{"compound": "Zr2IrGa8", "space_group": "P4/mmm", "method": "r2SCAN", "Fermi-level density of states [per eV per atom]": 0.35}